Computed values

Crystal, System, Functional, Remark, Result
"amorphous SiO2 after drying, with 1.4 free OH/nm² and exposed, strained Si centers", "surface O atom (bonded to H and Si, and to Hf of the adsorbate; 0.2 Å below the adsorbate-free surface's top heavy atom) beside intact adsorbed HfI4, at a coverage of 0.69/nm²", HSE06 ΔSCF on r2SCAN+rVV10 geometries, "its lab check passed, but had no case like this; one small patch, and a learned potential made the glass; the surface is metastable, as it has a lower form; at best metastable, as a reacted form is lower", binding energy Eb of the oxygen 1s level with respect to the vacuum level of the surface without adsorbates (calibrated to one measured line) 539.36 eV; O 1s chemical shift referenced to the substrate's own O 1s line 1.20 eV
gas-phase reaction Al(OAc)3 → Al(OAc)2 + OAc, -, ωB97M(2)//PBE0-D3(BJ), not checked against measurements, bond strength as the dissociation enthalpy at T = 298 K 585.4 kJ mol⁻¹
reduced-density amorphous InGaZnO4 (ρ = 4.75 g cm⁻³), "O atom (bonded to 2 In and 1 Zn; 3.81 Å from the defect) at an O vacancy holding one H (charge -1; as H on metal; the missing O was bonded to 2 In and 1 Zn; nearest metals Zn at 1.8 Å, In at 2.3 Å, In at 2.3 Å, Ga at 3.2 Å and Ga at 3.7 Å)", r2SCAN, "such values missed their lab check; a learned potential made the glass; metals trap two of the electrons, and in HSE06 such forms are almost never as stable as charge +1", C_Q(¹⁷O) 4.09 MHz; EFG tensor asymmetry 0.40
tetragonal (P42/nmc) ZrO2 with Ge on 6.25% of the cation sites, "clamped to the polar phase's (111) plane at 0% biaxial strain, in its own lowest orientation, one quasi-random Zr30Ge2O64 cell", PBEsol, the same calculation in r2SCAN+rVV10 missed its lab check, ΔE vs. polar Pca21 film -12.7 meV per formula unit
alpha-Al2O3, "defect pair of a native O interstitial and a native O interstitial, charge +1, spin 1/2, about C1 symmetry, nucleus: Al with 6 O at 1.77 to 1.98 Å, 1.77 Å from the atom with the most spin", DD-PBE0 on HSE06 geometries, -, ²⁷Al nuclear quadrupole coupling constant (NQCC) -12.0 MHz; spin-up minus spin-down electron count in the atom's Voronoi cell -0.005 electrons
Mn + Hf system (two neutral atoms in free space), "collision: head-on, energy: CM frame, electronic state: lowest found", scalar-relativistic PBE0, "not checked against measurements; lacks spin-orbit coupling, which matters here", minimum internuclear distance at a collision energy of 1 eV 1.784 Å; minimum internuclear distance at a collision energy of 3 eV 1.637 Å; minimum internuclear distance at a collision energy of 10 eV 1.442 Å; minimum internuclear distance at a collision energy of 30 eV 1.254 Å; minimum internuclear distance at a collision energy of 100 eV 1.032 Å
atomic P adsorbed on Ru/Si-terminated CsCl-type RuSi(110), -, rev-vdW-DF2, -, Bader net charge Q_ads -0.50 e; work function change upon adsorption at one adsorbate per 0.97 nm² 0.03 eV; highest harmonic vibrational frequency of the adsorbate 331 cm-1
"rutile-phase TiO2 in which, per 16 formula units, Ta occupies 4 of the Ti sites and 1 Ti site is left empty", "energetically most favorable arrangement found, stress-free (C2), referred to the ideal rutile cell with a ≤ b", PBEsol, not checked against measurements; the rutile cell can't hold a distortion that may lower it; functionals disagree on whether it's polar; undoped rutile TiO2 comes out much too soft; includes local shifts around the defects, average polar shift of Ti in the a direction 0.024 Å; average Ti polar off-centering along b 0.024 Å; average polar shift of Ti in the c direction 0.000 Å
a free-standing (110) film of 4 cation layers cut from non-polar orthorhombic (Pbcn) HfO2, "indexed on a 4.9 × 5.7 × 5.2 Å cell, with 3 H2O taken up on each face per 39 Å² cell", one-shot HSE06 on r2SCAN+rVV10 orbitals and geometries, not checked against measurements, total energy referenced to the bulk monoclinic (P21/c) crystal and isolated H2O molecules at T = 0 K -7.0 meV per cation; bulk energy of the parent phase with respect to monoclinic P21/c bulk 65.4 meV per cation
metathesis reaction ScCl3 + Si2H6 → ScHCl2 + SiH3SiH2Cl in the gas phase, -, ωB97X-D3(BJ), -, "Sc–H internuclear separation for the new bond in the first-listed product 1.79 Å; MBO of the newly formed Sc–H bond in product 1 0.96; q_Hirshfeld(Sc) in product 1 0.71 e; Si–Cl internuclear separation for the new bond in the second-listed product 2.06 Å; Si-Cl Mayer BO (bond formed, product 2) 1.11; partial atomic charge (Hirshfeld) of the reaction-center Si in product 2 0.25 e"
gas-phase reaction AlEt3 + HF → AlEt2F + C2H6, -, ωB97M-V//PBE0-D3(BJ), not checked against measurements; the reactants first form a complex; the barrier from the reactants' complex may be much higher, "apparent enthalpy barrier of the single step at 298 K, relative to infinitely separated reactants -28.3 kJ mol⁻¹; single-step Gibbs energy of the transition state relative to separated reactants at 298 K and 1 bar 13 kJ mol⁻¹; single-step Gibbs energy of the transition state relative to separated reactants at 500 K and 1 bar 41 kJ mol⁻¹; single-step Gibbs energy of the transition state relative to separated reactants at 700 K and 1 bar 69 kJ mol⁻¹"
a-InGaZnO (In:Ga:Zn = 4:2:3) with one O atom replaced by Cl, "charge -1, as a chloride ion, with two electrons trapped near it, with Cl bonded to Ga at 2.31 Å, Zn at 2.63 Å, Zn at 2.73 Å, In at 2.90 Å", r2SCAN, a learned potential made the glass; in a larger cell the conduction band may take its electrons, highest harmonic LVM wavenumber of the defect in a rigid host 257 cm-1; Bader effective charge of that Cl -0.68 e